Calculated properties

Within harmonic transition-state theory on RPBE//rev-vdW-DF2, the reaction Ru(hfac)2(CO)2* → Ru(hfac)2(CO)* + CO* on Ru(0001) precovered with 5.0 H per nm² (1.59 nm² cell, hfac: hexafluoroacetylacetonate) (remark: the search may have missed a lower arrangement of the layer; may be too fast, as any rise to the separated fragments isn't counted; the reactant is unbound in this method, so this means little) is found to have a log10 of the forward rate constant in s⁻¹ at 200 °C of 13.0, a log10 of the forward rate constant in s⁻¹ at 300 °C of 13.1 and a log10 of the forward rate constant in s⁻¹ at 400 °C of 13.1.

Within harmonic transition-state theory on optB88-vdW//rev-vdW-DF2, the reaction Mo((CH3)3CN)2(N(CH3)2)2* → Mo((CH3)3CN)(N(CH3)2)2* + (CH3)3CN* on Si-terminated tetragonal MoSi2(112) precovered with 3.6 I per nm² (slab area 1.65 × 10⁻¹⁴ cm² per cell) (remark: the same calculation in rev-vdW-DF2 missed its lab check on clean surfaces' barriers; the surface itself rearranges; may be too fast, as any rise to the separated fragments isn't counted) is found to have a log10 of the forward rate constant in s⁻¹ at 200 °C of -10.6, a log10 of the forward rate constant in s⁻¹ at 300 °C of -6.5, a log10 of the forward rate constant in s⁻¹ at 400 °C of -3.7 and a common logarithm of the reaction probability per surface collision from the gas phase at 300 °C, layer blocking not included of -7.1.

Within harmonic transition-state theory on optB88-vdW//rev-vdW-DF2, the surface reaction cyclo[C(CH₃)CH₂CH₂CH₂CH₂](ads) → cyclo[C(CH₃)CH₂CH₂CH₂CH](ads) + H(ads) on Ir(100) (remark: the same calculation in rev-vdW-DF2 missed its lab check on barriers) is found to have a log10 of the forward rate constant in s⁻¹ at 200 °C of 10.2, a log10 of the forward rate constant in s⁻¹ at 300 °C of 10.6, a log10 of the forward rate constant in s⁻¹ at 400 °C of 11.0 and a lg(k_rev/s⁻¹) at 300 °C, site-normalised, unit coverages of 4.3.

the reaction MoHCp(CO)* → MoH(Cp)* + CO* on Mo(110) was studied in harmonic transition-state theory on rev-vdW-DF2 (remark: this method missed its lab check on barriers; only an estimate, as no saddle converged), where its log10 of the forward rate constant in s⁻¹ at 200 °C equals 3.4, its log10 of the forward rate constant in s⁻¹ at 300 °C equals 5.2 and its log10 of the forward rate constant in s⁻¹ at 400 °C equals 6.4.